DFT results

formula & space group & system & lab value & functional & remark & result \\
\hline
tetragonal Co1 Cr1 Li2 P2 & P$\bar{4}$m2, tetragonal & - & - & DFT-PBE & - & calculated band gap 0.00 eV \\
monoclinic I2 O6 Zn1 & P2$_{1}$, monoclinic & biaxially strained by +0.75% in the (001) plane & - & PBE0@PBE & - & calculated minimum vertical band gap 5.638 eV \\
rhombohedral Co3 Ge1 Ru1 Si3 & R3, rhombohedral & - & - & DFT-PBE & - & net spin moment 0.12 μB per atom \\
monoclinic Ni2 Pt1 Si4 Ti1 & Pm, monoclinic & - & - & WC & - & calculated band gap 0.00 eV \\
trigonal Se1 Sn1 Te1 & P3m1, trigonal & - & - & PBE+D3(BJ) & - & volume 27.3 Å3/atom \\
AuCu3-type lanthanum tristannide & - & under uniaxial strain of +2.25% in the [001] direction & - & DFT (LDA) & - & E$_{strained}$ − E$_{unstrained}$ 2.340 meV atom⁻¹; uniaxial stress (tension positive) 1.150 GPa \\
hexagonal tantalum carbide & P$\bar{6}$m2, hexagonal & at the lattice parameters of MoC & unstrained TaC (Fm-3m): bulk modulus = 330 GPa & DFT-PBEsol & - & B$_{0}$ 464 GPa \\
Cs2LiGaI6 & P4/mmm & - & - & SevenNet-l3i5 (machine-learned potential) & - & B$_{0}$ 14 GPa \\
ZnSnSeTe & P-6m2 & on the lattice of CdSnSeTe & - & r²SCAN+D3(BJ) & - & avg. NN distance r$_{NN}$ 2.697 Å; average Zn-site bond length (3 nearest neighbors) 2.619 Å \\
tetragonal Ag1 H8 Li3 N4 & I$\bar{4}$, tetragonal & (001) biaxial strain, ε$_{∥}$ = +3%, ε$_{⊥}$ = 0 & - & revPBE & - & calculated minimum vertical band gap 2.225 eV \\
B2 MnRh & - & biaxially strained by -2% in the (001) plane & unstrained MnRh (tetragonal CuAu (L1_0) type, P4/mmm): ordered moment = 2.3 μB (for Mn, 77 K, neutron diffraction) & DFT-PBEsol & - & density of states N(E) averaged over approximately E$_{F}$ ± 0.2 eV 0.788 states/eV per atom; spin polarization near E$_{F}$ 74.27 %; maximum local spin moment 3.350 Bohr magnetons; E$_{strained}$ − E$_{unstrained}$ 8.954 meV atom⁻¹; ⟨σ$_{∥}$⟩ (tension positive) -5.248 GPa \\
orthorhombic Al2 N5 Sc2 Y1 & Imm2, orthorhombic & - & - & DFT-PBEsol & - & calculated minimum vertical band gap 0.809 eV \\
rhombohedral Co6 Cu1 & R$\bar{3}$m, rhombohedral & biaxially strained by -2% in the (0001) plane & - & DFT-PBEsol & - & density of states N(E) averaged over approximately E$_{F}$ ± 0.2 eV 0.959 states/eV per atom; spin polarization near E$_{F}$ -66.04 %; maximum local spin moment 1.643 Bohr magnetons; E$_{strained}$ − E$_{unstrained}$ 14.61 meV atom⁻¹; ⟨σ$_{∥}$⟩ (tension positive) -11.58 GPa \\
tetragonal Fe3 Mn3 N2 Zr2 & P$\bar{4}$m2, tetragonal & - & - & MACE-MPA-0 (machine-learned potential) & without LO-TO splitting & top zone-centre optical mode 428 cm-1 \\
monoclinic Ag3 Co2 Cu1 & P2/m, monoclinic & - & - & PET-OMat-S (machine-learned potential) & - & formation energy from the elements 0.35 eV/atom \\
hexagonal Cr1 N3 W2 & P$\bar{6}$m2, hexagonal & - & - & DFT-PBE & not the ground state & density of states N(E) averaged over approximately E$_{F}$ ± 0.2 eV 0.753 states/eV per atom; spin polarization near E$_{F}$ 42.71 %; maximum local spin moment 1.682 Bohr magnetons; directionally averaged bare plasma frequency 3.911 eV; basal-plane Drude plasma energy ħω_p 3.870 eV; direction-averaged ρλ 10.33 10⁻¹⁶ Ω m² \\